Calculated properties

CCSD(T)//ωB97X-D3(BJ) gives the gas-phase dissociative electron attachment e⁻ + BMe2(OEt) → BMe2 + OEt⁻ (remark: not checked against measurements) a thermochemical reaction threshold ΔE(0 K) of 4.24 eV.